orthorhombic bismuth ferrite / r2SCAN+U / magnetic moment: 0.00 μB per atom; vs measured: BiFeO3 (perovskite): saturation moment per atom 0.01 μB (in a saturating field, 5 K, weak ferromagnetism of canted antiferromagnet, epitaxial film, SQUID magnetometry)
VAlB (No. 63) / DFT (r2SCAN) (remark: the magnetic order is undecided) / magnetic moment: 0.08 μB per atom
ErPdPb (No. 189) / DFT (r2SCAN) (remark: 4f moments left out) / magnetic moment: 0.00 μB per atom
VSi15N32 (R-3) / DFT (r2SCAN) (remark: the magnetic order is undecided) / magnetic moment: 0.02 μB per atom
Zn₈Al₁₅BO₃₂ (No. 166) / r2SCANh / magnetic moment: 0.00 μB per atom
AlTi₂O₅ (No. 63) / r2SCAN+U (remark: the magnetic order is undecided) / magnetic moment: 0.12 μB per atom
Na₈Cu₅O₁₀ (No. 8) / DFT (r2SCAN) / magnetic moment: 0.00 μB per atom
RbKTe₂ (No. 189) / r2SCAN+rVV10 / magnetic moment: 0.00 μB per atom
Ni₂Ge₃O₈ (No. 12) / DFT (r2SCAN) / magnetic moment: 0.00 μB per atom
In2BiTe (P-3m1) / r2SCAN+rVV10 / magnetic moment: 0.00 μB per atom
LaMgAl11O19 (P63mc) / hybrid DFT (HSE06) / magnetic moment: 0.00 μB per atom
CuScS₂ (No. 62) / DFT (r2SCAN) / magnetic moment: 0.00 μB per atom
MnP-type zirconium monotelluride (No. 62) / r2SCAN+rVV10 / magnetic moment: 0.00 μB per atom
copper germanate (CuGeO₃) (No. 14) / r2SCAN+U+rVV10 (remark: the magnetic order is undecided) / magnetic moment: 0.00 μB per atom
Ti8Nb2CrSb5 (I422) / DFT-PBEsol / magnetic moment: 0.00 μB per atom
Ba₄GeSiSe₈ (No. 26) / r2SCAN+rVV10 / magnetic moment: 0.00 μB per atom
CaNi₂As₂ (No. 139) / DFT (r2SCAN) / magnetic moment: 0.00 μB per atom
LiCuTa2O6 (R3) / DFT (r2SCAN) / magnetic moment: 0.00 μB per atom
Lu₇Ni₂Te₂ (No. 44) / DFT-PBEsol / magnetic moment: 0.00 μB per atom
Sc₂TiO₅ (No. 36) / hybrid DFT (HSE06) / magnetic moment: 0.00 μB per atom
MnHf₁₅O₃₂ (No. 1) / DFT (r2SCAN) (remark: the magnetic order is undecided) / magnetic moment: 0.06 μB per atom
Ti3Bi (Cmcm) / DFT-PBEsol / magnetic moment: 0.00 μB per atom
SrNiAl₄ (No. 51) / DFT (r2SCAN) / magnetic moment: 0.00 μB per atom
NiAs-type platinum monobismuthide / DFT (r2SCAN) / magnetic moment: 0.00 μB per atom